K2NiF4-type Sr2CoO4, double counting: following, kelvin: 600 / PBEsol+DMFT at 600 K / magnetic ions' share of the states at the poorer edge of the gap by DMFT, taken as 0 if there is no gap or a wide band sets it 0.0 %
Sr2MnFeO6 [Fm-3m], double counting: following, kelvin: 600 / PBEsol+DMFT at 600 K / magnetic ions' share of the states at the poorer edge of the gap by DMFT, taken as 0 if there is no gap or a wide band sets it 0.0 %
TaCo2Ni [P4/mmm], double counting: fixed, kelvin: 600 / PBEsol+DMFT at 600 K with a fixed double counting / magnetic ions' share of the states at the poorer edge of the gap by DMFT, taken as 0 if there is no gap or a wide band sets it 0.0 %